Simulation summary

Crystal & Case & Functional & Remark & Lowest segregation energy, referenced to a substitutional site in bulk Al (negative values favour segregation) [eV] \\
\hline
Cu at a Σ = 5 (001) twist boundary in fcc Al & one solute atom per 0.80 nm² & DFT-r2SCAN & this method missed its lab check & -0.28 \\